Crystal & Space group & Functional & Formation energy [eV per atom] \\
\hline
LiAg2VO4 & Pmn21 & r2SCAN meta-GGA & -1.7 \\